Computed values

Formula	Space group	Theory	Remark	Formation energy [eV/atom]	measured
VPtSSe3	P3m1	r2SCAN+D3(BJ)	-	-0.66	-
SnPt3Te8	No. 12	r2SCAN+rVV10	doubtful: it includes the strain energy of another functional's geometry	-0.37	-
HfAu5	Cmmm	r2SCAN-L	doubtful: it includes the strain energy of another functional's geometry	-0.23	-
Cd7HgSeTe7	No. 25	DFT-r2SCAN	-	-0.53	-
ScMnGe	No. 139	SevenNet-l3i5 (machine-learned potential)	-	-0.58	-
Hf8Si	No. 139	DFT-PBEsol	-	-0.13	-
stannite Cu2ZnSnSe4	-	SevenNet-0 (machine-learned potential)	-	-0.41	Cu2ZnSnSe4 (I-4): formation enthalpy = -391.91 kJ/mol (298 K, calorimetry from elements)
Na2AuCoO4	Pm	DFT-PBEsol	-	-1.03	-
CuIn6Sb2	No. 189	DFT (LDA)	doubtful: it includes the strain energy of another functional's geometry	0.05	-
WN	P63/mmc	PET-OMat-S (machine-learned potential)	-	-0.11	WN (δ, WC-type, P-6m2): formation enthalpy = -24.5 kJ/mol (298 K)
TiCo4Pt	F-43m	DFT-PBEsol	-	-0.28	-
CsRbNiH4	No. 119	DFT-r2SCAN	-	-0.24	-
Sr2CuNi3P4	No. 115	DFT-PBEsol	-	-0.78	-
LaCoGe3	No. 107	MS-B86bl	-	-0.67	-
Pb3WO6	No. 225	DFT-PBEsol	-	-1.36	-
Au6Sn5	C2/c	PET-OMat-S (machine-learned potential)	-	-0.15	-